Simulation summary

Within WC, V₂MoO₆ (space group P3̄1m, No. 162) (remark: doubtful: it includes the strain energy of another functional's geometry) is found to have an E_form of -2.36 eV atom⁻¹. PtCuO₂ (space group P2/m, No. 10) was studied in SevenNet-0 (machine-learned potential), where its E_form equals -0.40 eV atom⁻¹. Within PET-OMat-S (machine-learned potential), V₂Ta₃Si₄ (space group P2₁/c, No. 14) is found to have an E_form of -0.55 eV atom⁻¹. Within PBEsol+D3(BJ), C₄H₃ClN₂ (space group P2₁/c, No. 14) (remark: doubtful: it includes the strain energy of another functional's geometry) is found to have an E_form of -0.02 eV atom⁻¹. Zr2NbCo2 (space group Immm) was studied in DFT-r2SCAN, where its E_form equals -0.16 eV atom⁻¹. SrCrFeP₂ (space group I4̄m2, No. 119) was studied in DFT-r2SCAN, where its E_form equals -0.76 eV atom⁻¹. Ba2PbScTi2O9 (space group P-3m1) was studied in DFT (LDA), where its E_form equals -3.12 eV atom⁻¹. SrMnCl₄ (space group P2/m, No. 10) was studied in rev-vdW-DF2, where its E_form equals -1.85 eV atom⁻¹. Within DFT-PBEsol, RbCoGaF₆ (space group P3̄1m, No. 162) is found to have an E_form of -2.29 eV atom⁻¹. Within rev-vdW-DF2, CuBiSeTe (space group R3̄m, No. 166) is found to have an E_form of -0.16 eV atom⁻¹. Ag5BiO5 (space group C2/m) was studied in DFT-PBEsol, where its E_form equals -0.29 eV atom⁻¹. Within DFT-PBEsol, Ni7Cu2 (space group P-31m) is found to have an E_form of 0.03 eV atom⁻¹. Cd₃SeTe₂ (space group I4/mmm, No. 139) was studied in DFT-r2SCAN, where its E_form equals -0.46 eV atom⁻¹. Within DFT-PBEsol, Ni₇Ge₄ (space group Imm2, No. 44) is found to have an E_form of -0.35 eV atom⁻¹. Within DFT-r2SCAN, La2PdPtGa4Al8 (space group I4/mmm) is found to have an E_form of -0.73 eV atom⁻¹. Within DFT-PBEsol, Pd₆AuAl₂ (space group Fmmm, No. 69) is found to have an E_form of -0.56 eV atom⁻¹. MoWO₆ (space group P4mm, No. 99) was studied in AM05 (remark: doubtful: it includes the strain energy of another functional's geometry), where its E_form equals -2.02 eV atom⁻¹. Within DFT (LDA), Ru₃Si₂B₂ (space group Cmmm, No. 65) (remark: doubtful: it includes the strain energy of another functional's geometry) is found to have an E_form of -0.27 eV atom⁻¹. Hf₂Ru₂SiGe₃ (space group Amm2, No. 38) was studied in PET-OMat-S (machine-learned potential), where its E_form equals -0.41 eV atom⁻¹. Within DFT-PBEsol, Au₂Ag₂Ga (space group C2/c, No. 15) is found to have an E_form of -0.10 eV atom⁻¹. Ti₂NbGe₂ (space group P4/mbm, No. 127) was studied in DFT-PBEsol, where its E_form equals -0.70 eV atom⁻¹. Within DFT-PBEsol, CeCo₃B₂ (space group P6/mmm, No. 191) is found to have an E_form of -0.54 eV atom⁻¹. Ag₃NbSe₂Te₂ (space group Fmm2, No. 42) was studied in DFT-HSE06, where its E_form equals -0.26 eV atom⁻¹. RhNiAgTi3 (space group Amm2) was studied in RPA@r2SCAN, where its E_form equals -0.27 eV atom⁻¹. Within RPA@r2SCAN, CrZnO₂ (space group R3̄m, No. 166) is found to have an E_form of -1.62 eV atom⁻¹. Within DFT-r2SCAN, IrSi₂ (space group Fm3̄m, No. 225) is found to have an E_form of -0.54 eV atom⁻¹. Ga₆N₂P₃Sb (space group Pm, No. 6) was studied in MACE-MPA-0 (machine-learned potential), where its E_form equals -0.19 eV atom⁻¹. Within PET-OMAD-S (machine-learned potential), MgCu₂SiSe₄ (space group I4̄2m, No. 121) is found to have an E_form of -0.52 eV atom⁻¹. Within DFT-r2SCAN, Mg₂ZnS₂Se (space group I4mm, No. 107) is found to have an E_form of -1.25 eV atom⁻¹. Ag₂HgSnS₂Se₂ (space group Cm, No. 8) was studied in PET-OMat-S (machine-learned potential), where its E_form equals -0.24 eV atom⁻¹. Within SOGGA, PdAgSn₆ (space group P1̄, No. 2) (remark: doubtful: it includes the strain energy of another functional's geometry) is found to have an E_form of -0.17 eV atom⁻¹. Li₃NpSe₄ (space group Fmmm, No. 69) was studied in SevenNet-l3i5 (machine-learned potential), where its E_form equals -1.12 eV atom⁻¹.